The band of the As-H stretch of AsH2 bonded to Si (the higher in wavenumber of 2 such; one mode per cell) at the reacting site after the step AsH3(g) → AsH2* + H* (at neighbouring atoms of two dimers in one row (bare Si and bare Ge)) on bare silicon (001) surface with a 2×1 reconstruction (in-plane cell area of 2.4 nm²) was studied in rev-vdW-DF2 (remark: the product may have lower forms), where its mean length of the stretching bonds equals 1.539 Å.